r²SCAN + Boltzmann transport with a constant mean free path run on YCBr (C2/m), r2SCAN-relaxed structure, b < a < c (remark: this method missed its lab check; without dispersion, so weakly bound layers or chains may lie too far apart; so anisotropic that a polycrystal's value can lie far from the mean; numerically unsure, as it hardly conducts in one direction) finished: n_H(295 K) from the magnitude of the mean Hall coefficient = 1.25 ×10²² cm⁻³
ωB97M-V/SMD//B3LYP-D4 run on Si–O bond-breaking reaction of the SiO2 model cluster Si(OSiH3)2(OH)-OSiH3 with HF and AcOH in water, associative reaction path, 1 M etchant as a preformed complex, 3 added explicit waters (remark: this method missed its lab check) finished: activation free energy at 25 °C (largest rise from the reactants or any earlier minimum) = 50.1 kJ mol⁻¹, log10 k (Eyring, per bond, k in s⁻¹, 25 °C, 1 M preassociated etchant) = 4.0
RPBE-D3//r²SCAN+rVV10 run on AlMe2(OiPr) adsorbed on hydroxylated wurtzite ZnO(10-10), with 3.0 terminal OH, 3.0 bridging OH and 3.0 H2O per nm², molecularly adsorbed at 0.75 per nm² (remark: not checked against measurements; counts from the monomer, though the vapour can be largely dimers) finished: E_ads (negative for stable adsorption) = -1.92 eV
DFT (r2SCAN) run on amorphous oxide with a metal composition of In:Ga:Zn = 1:3:2, O atom (bonded to 1 In and 2 Zn; to 1 In and 3 Zn without the defect; 3.45 Å from the defect) at an O vacancy holding one H (charge -1; as H on metal; the missing O was bonded to 2 Ga and 1 Zn; nearest metals Zn at 1.2 Å, Ga at 1.8 Å, Ga at 2.2 Å, Zn at 3.1 Å and Zn at 3.6 Å) (remark: such values missed their lab check; a learned potential made the glass; metals trap two of the electrons, and in HSE06 such forms are almost never as stable as charge +1; includes a lasting rearrangement of the glass) finished: ¹⁷O C_Q = -5.76 MHz, asymmetry η_Q of the quadrupole coupling tensor = 0.81
DFT (r2SCAN) run on Al0.75Sc0.25N (wurtzite), La content 4.17% of cation sites, cell relaxed to zero stress, single Al34Sc12La2N48 SQS, all units switched together via the layered hexagonal phase (remark: not checked against measurements) finished: polarisation switching barrier = 185.6 meV per formula unit, ΔE between final and initial polarization states, E_final − E_initial, with dopants kept on their original sites = 11.7 meV per formula unit, spontaneous polarization P_s (half the switched charge along c) = 115.1 μC cm⁻²
ωB97M-V//ωB97X-D3(BJ) run on gas-phase dissociation SiCl2(NHtBu) → SiCl2 + NHtBu (remark: not checked against measurements) finished: energy required to break the bond at T = 0 K = 2.41 eV
PBE0-D3(BJ)/SMD//B3LYP-D4 with 12 explicit outer waters run on formation of [AsO2(H3SiO4)(OH)]⁻ and H2O from [AsO2(OH)2]⁻ and H4SiO4 in aqueous media, ligand, in any protonation state: silicate (remark: not checked against measurements, and ωB97M-V/SMD's mean absolute error on binding constants is 1.8 log units) finished: log K at 25 °C = -1.9
DFT (r2SCAN) run on amorphous oxide with a metal composition of In:Ga:Zn = 4:2:3, Zn atom (bonded to 5 O; 2.75 Å from the defect) at interstitial H (charge -1; as a hydroxyl; nearest metals Ga at 2.4 Å, Zn at 2.6 Å, Zn at 2.8 Å, In at 2.9 Å and Ga at 3.0 Å) (remark: such values missed their lab check; a learned potential made the glass; metals trap two of the electrons, and in HSE06 such forms are almost never as stable as charge +1) finished: ⁶⁷Zn quadrupole coupling constant (C_Q) = 14.8 MHz, asymmetry η_Q of the quadrupole coupling tensor = 0.82